Calculated properties

Crystal; Symmetry; Functional; Remark; Alloy formation enthalpy from the F-43m parent compounds CdS and ZnS [meV atom⁻¹]
ZnCd3S4; P-43m; B3LYP; doubtful: it includes the strain energy of another functional's geometry; 11.44